Simulation summary

formula & space group & case & theory & remark & result \\
\hline
Ta4O & #13 & - & r2SCAN, intrinsic part, bands filled at 300 K & - & spin Hall conductivity (r2SCAN) -651 ħ/e S/cm; r2SCAN spin Hall conductivity with spin polarization parallel to the spin current 249 ħ/e S/cm \\
CrNbO4 & #109 & - & r2SCAN+U & - & V/N 11 A^3/atom \\
Sc2SnTe4 & #62 & - & HSE06 & - & total magnetic moment per atom 0.0 Bohr magnetons per atom \\
FeVO3 & #148 & - & r2SCAN+U & - & volumetric mass density 5.07 g/cm³; signed distance to the hull of all other phases (positive above) -1 meV per atom \\
Nb2CSe2 & #164 & spin-orbit: if heavy & r2SCAN & - & r2SCAN square-wire resistivity ρ (w = 8 nm, T = 300 K, any SOC correction included) 55.0 μΩ·cm \\
TaNbO2 & #166 & - & Meep, on r2SCAN & - & dense-line contrast of the mask 96.7 %; mask ΔBF between two pitches 6.2 nm \\
BiHf4S3 & #187 & - & r2SCAN & - & shear modulus G 62 GPa; Young's modulus (Y) 162 GPa \\
Y3Ga2Ge2 & #71 & spin-orbit: if heavy & r2SCAN & - & r2SCAN square-wire resistivity ρ (w = 8 nm, T = 300 K, any SOC correction included) 45.9 μΩ·cm \\
Na3Li3Lu4O9 & #8 & - & HSE06 & without LO-TO splitting & ω_max(Γ) 711 cm⁻¹ \\
Pt7Se8 & P-3m1 & - & rev-vdW-DF2 & - & ΔE_f -0.3 eV/atom \\
melilite-type Ca2Al2GeO7 & - & - & r2SCAN & - & bulk modulus B_0 105 GPa \\
Hg2WO4 & #14 & (0 1 0) slab & r2SCAN & - & specific surface energy 0.3 J/m² \\
Pd5Cu2In2 & P42/mnm & (301) surface & r2SCAN & - & workfunction 4.7 eV \\
Li2GeS3 & #44 & - & r2SCAN+rVV10 & - & volumetric mass density 2.55 g/cm³; signed distance to the hull of all other phases (positive above) 15 meV per atom; cohesive energy of the solid 3.77 eV/atom \\
ZnAlON & #160 & - & G0W0 with spin-orbit coupling & - & theoretical E_gap 4.3 eV \\
WMo2Se2S4 & P3m1 & - & HSE06+D3 & - & ΔE_f -0.8 eV/atom \\
NaScS2 & #166 & - & HSE06 & - & theoretical smallest direct band-gap energy E_g,dir 3.68 eV \\
Cu2Pt3O8 & #12 & - & r2SCAN+U & - & site magnetic moment (max.) 0.68 μB; saturation magnetic polarisation J_s 0.00 T; min(E_non-FM) − E_FM -26 meV per magnetic atom \\
LiSbP2S6 & #146 & - & DD-r2SCANH with spin-orbit coupling & - & theoretical E_gap 2.6 eV \\
Ni2InGa & #25 & - & r2SCAN & - & V/N 16 A^3/atom \\
Pt(SO4)2 & C2/m & - & r2SCAN+rVV10 & - & shear modulus G 12 GPa; Young's modulus (Y) 30 GPa \\
BN & #216 & - & DD-r2SCANH & - & minimum direct energy gap less the fundamental gap with the dielectric-dependent hybrid DD-r²SCANH 4.89 eV \\
CH & #194 & - & r2SCAN+rVV10 & - & ΔE_f -0.1 eV/atom \\
Sc2PdB3C3Bi & #174 & - & Boltzmann equation in r2SCAN & - & off-diagonal fraction κ_OD/κ_L at 300 K (BTE, r2SCAN) 1.49 %; r2SCAN average phonon linewidth-to-frequency ratio at 300 K 1.1 % \\
Ca4AcIr & #87 & - & r2SCAN & - & bulk modulus B_0 22 GPa \\
MoSi2 & P6222 & (11-22) surface & r2SCAN & - & specific surface energy 2.3 J/m² \\
BeAlB & F-43m & - & r2SCAN+rVV10 & - & V/N 10 A^3/atom \\
LaNiO2(AsO4) & #11 & - & HSE06 & - & theoretical smallest direct band-gap energy E_g,dir 2.55 eV \\
Nb2CH & #166 & (10-14) slab & r2SCAN & - & workfunction 3.7 eV \\
Cu3Ge2Sb & #194 & (10-10) slab & r2SCAN & perhaps lowered by a distortion & specific surface energy 0.7 J/m² \\
SrAcGaTiO6 & #129 & - & PBE0 & - & V/N 12 A^3/atom \\
Sr2Sc2Ta3Fe2Co2Sb5S2 & I-4m2 & - & r2SCAN & - & volumetric mass density 7.67 g/cm³; cohesive energy of the solid 4.96 eV/atom; density of states at the Fermi level 0.074 per eV per atom \\